We ran HSE06 on tetragonal SnSi<sub>3</sub> in P-4m2 (ε<sub>biax</sub> = +2% in the (110) plane, all other strains zero) and found that its computed minimum direct energy gap is 1.039 eV.
When Ga8SnGeO16 in P-1 (-3% biaxial strain in the (010) plane, other dimensions held) is calculated with GGA-PBEsol, the mean in-plane stress σ<sub>∥</sub> (positive = tensile) is -14.34 GPa.
When rhombohedral lead(II) titanate (PbTiO<sub>3</sub>) in R3m (uniaxial strain ε = +1% along [0001]) is calculated with LDA, the computed minimum direct energy gap is 2.221 eV.
When cubic strontium tin oxide in Pm-3m (uniaxial strain ε = -1% along [111]) is calculated with TPSS, the effective mass of electrons is 0.20 m_e.
We ran r²SCAN on trigonal La<sub>2</sub>Au<sub>2</sub>GeIn in P3m1 and found that its V/N is 25.3 Å3/atom.
We ran GGA-PBEsol on a 2D sheet of chromium phosphorus tetrasulfide (CrPS<sub>4</sub>) and found that its lattice constant a is 7.164 Å, its b-axis length is 10.79 Å, its average nearest-neighbour interatomic distance is 2.107 Å, its thickness excluding van der Waals radii is 3.629 Å, its shortest Cr–X distance (X in the first shell) is 2.362 Å and its longest Cr bond length in the first coordination shell is 2.413 Å.
When a sheet of Hf3S5Se (-0.75% biaxial strain in its plane) is calculated with HSE06, the computed minimum direct energy gap is 2.545 eV.
We ran MACE-MPA-0 (machine-learned potential) on tetrataenite (NiFe) (uniaxial strain ε = +3% along [001]) and found that its minimum optical phonon frequency ω<sub>min</sub> at the Γ point (imaginary modes negative) is 157.5 cm⁻¹.
We ran PET-MAD-S 1.6 (machine-learned potential) on NbPdGe in P4/nmm and found that its formation energy from the elements is -0.34 eV/atom.
We ran r²SCAN on tetragonal YIn<sub>4</sub>N<sub>5</sub> in I4/m and found that its effective mass of electrons is 0.13 m_e.
We ran LDA on wurtzite SiGe in P63mc (+2% biaxial strain in the (0001) plane) and found that its energy relative to the unstrained structure is 10.45 meV per atom and its mean in-plane stress σ<sub>∥</sub> (positive = tensile) is 3.869 GPa.
We ran GGA-PBEsol on In2GaSb2P in Imm2 (remark: without LO-TO splitting) and found that its highest phonon wavenumber at q = 0 (without LO–TO splitting) is 287 cm⁻¹.